First-principles data

When Sc on Zr's site next to Ti on Zr's site in monoclinic ZrO2 (P21/c) (charge 0, spin 1/2, about C1 symmetry, nucleus: O with 3 Zr at 2.06 to 2.23 Å, 2.59 Å from the atom with the most spin) is calculated with PBEsol on HSE06 geometries (remark: a lower, rearranged state exists), the ¹⁷O isotropic hyperfine coupling constant is -11.2 MHz, the ¹⁷O dipolar hyperfine coupling T (A∥ = a_iso + 2T) is -18.9 MHz, the oxygen-17 quadrupole coupling constant (QCC) is -2.15 MHz and the atomic spin population (Voronoi partitioning) is 0.122 electrons.
When Co on Si's site in IrSi (Pnma) is calculated with DFT (r2SCAN) (remark: not checked against measurements), the defect formation energy of dissolved Co, chemical potentials fixed by bulk Co and bulk Si is 2.77 eV.
When a complex of a substitutional Zn impurity at the Ga site and a N vacancy in wurtzite GaN (No. 186) (charge +1, spin 1/2, about Cs symmetry, nucleus: N with 4 Ga at 1.90 to 1.98 Å, 1.9 Å from the atom with the most spin, mean of 2 alike) is calculated with hybrid DFT (HSE06) (remark: this charge is never the stable one), the nitrogen-14 hyperfine interaction tensor eigenvalue closest to zero is 4.22 MHz, the nitrogen-14 hyperfine interaction tensor eigenvalue with the middle absolute value is 4.24 MHz, the principal ¹⁴N hyperfine coupling constant of largest magnitude is 9.33 MHz and the core spin-polarisation contribution to the ¹⁴N Fermi contact term is -1.55 MHz.
When the gas-phase dissociation Mg(EtCp)(NH2) → Mg(NH2) + EtCp is calculated with CCSD(T)//ωB97X-D3(BJ) (remark: not checked against measurements), the bond dissociation energy (BDE) at 0 K is 3.58 eV.
We ran ωB97M-V/SMD//B3LYP-D4 on the third transition state in the aqueous cleavage of the Ge-O bond of Ge(OGeH₃)₂(OH)-OGeH₃ (a cluster model of GeO₂) by acid hydrolysis with H₃O⁺ (3 further explicit waters, etchant at 1 mol/L, associative path; at this point: Ge-O breaks) and found that its Wiberg bond order (WBO) of the germanium–oxygen bond to the leaving group is 0.17, its central Ge atomic charge (IAO) is 1.73 e and its IAO charge q(O) of the leaving atom is -0.81 e.
When the breakup of surface-bound HCOOH into adsorbed HCO and OH fragments on the (321) face of molybdenum already carrying 2.7 CH₂CHCH₂ per square nanometer (1.11 nm² surface supercell) is calculated with rev-vdW-DF2 (remark: this method missed its lab check on clean surfaces' barriers; any barrier to entering the layer is left out), the apparent activation energy relative to the gas-phase reactant is -1.36 eV.
We ran rev-vdW-DF2//r2SCAN+rVV10 on the reaction O-Ni(acac)* + H2O → O-Ni(OH)* + Hacac (co-reactant's ligand exchange; following O-H* + Ni(acac)2 → O-Ni(acac)* + Hacac; the grafted Ni is bonded to one O and one OH of the surface) on OH-terminated α-cristobalite SiO₂(101), 4.9 single SiOH/nm² (surface cell area 1.63 nm²) (remark: not checked against measurements) and found that its reactant adsorption energy (negative if bound) is -0.65 eV, its E(separated products) − E(separated reactants) is 1.40 eV and its E(separated products, best site found) − E(separated reactants) is 0.81 eV.
We ran RPBE ΔSCF on r2SCAN+rVV10 geometries on a surface Si atom (bonded to 3 Co and 2 Si, and to Cl and Nb of the adsorbate; level with the adsorbate-free surface's top heavy atom; one of 2 alike) beside reacted NbCl5 (split into Cl3Nb (on Co and Si) and 2 × Cl (on Si)) on clean Si-Co-Si trilayer-terminated CoSi₂(111) (adsorbed at a surface density of 0.91 × 10¹⁴ per cm²) (remark: its lab check passed, but had no case like this; other products may be lower) and found that its Si 2p3/2 BE (vs. EF, one-point calibration to experiment) is 99.67 eV and its Si 2p3/2 binding energy shift relative to the substrate peak is 0.18 eV.
When a substitutional W impurity at the Ga site in GaInO₄Zn (No. 10) (Ga and Zn ordered in rows, charge +2, spin 1/2, about Cs symmetry, nucleus: W with 5 O at 1.84 to 2.11 Å, part of the defect and with the most spin) is calculated with DD-PBE0 on HSE06 geometries (remark: sensitive to the k-mesh), the atomic spin population (Voronoi partitioning) is 0.720 electrons.
We ran RPBE ΔSCF on r2SCAN+rVV10 geometries on a Si atom (in Cl3Si; bonded to 3 Cl, and to O of the surface) of the adsorbed product of the step Si2Cl6 → SiCl3* + SiCl3* (SiCl3 = trichlorosilyl) on Ru(0001), with a quarter layer of O in hcp hollows (2×2) (coverage 0.99 per nm²) (remark: not checked against measurements; the product may have lower forms) and found that its Si 2p3/2 CLS (reference: Si bonded to 3 Cl and Si in Si₂Cl₆ gas, adsorbate-free surface WF added) is -1.69 eV.
We ran r2SCAN on HSE06 geometries on a complex of a substitutional La impurity at the Al site and a substitutional Zn impurity at the Al site in sapphire (Al₂O₃) (charge 0, spin 1/2, about C1 symmetry, nucleus: Zn with 4 O at 1.88 to 2.06 Å, part of the defect, 2.43 Å from the atom with the most spin) (remark: the isotropic part lacks core polarization) and found that its ⁶⁷Zn Fermi contact parameter a is -8.99 MHz and its ⁶⁷Zn dipolar hyperfine coupling T (A∥ = a_iso + 2T) is -1.48 MHz.
We ran LDA on r2SCAN+rVV10 geometries on an MFM capacitor at V = 0 (film: Pca21 ZrO₂ (001), both electrodes: W (110)) (8 cation planes thick, bcc W strained to fit the film, abrupt single-domain model, polarization counted from cubic fluorite, with 1/2 F added for each outermost cation at its top interface, polarized toward the top interface) (remark: not checked against measurements) and found that its n-type Schottky barrier shift at the top interface with respect to the stoichiometric case is -0.15 eV.